Q: What does LAK on r²SCAN geometries give for an O atom (bonded to 1 In, 1 Ga and 1 Zn; 2.68 Å from the defect) at interstitial H (charge -1; as a hydroxyl; nearest metals Ga at 2.4 Å, Zn at 2.6 Å, In at 2.6 Å, Ga at 3.0 Å and Ga at 3.1 Å) in low-density amorphous InGaZnO₄ (4.75 g/cm³) (remark: such values missed their lab check; a learned potential made the glass; metals trap two of the electrons, and in HSE06 such forms are almost never as stable as charge +1; includes a lasting rearrangement of the glass)?
A: The nuclear quadrupole coupling constant C_Q of ¹⁷O is 4.67 MHz.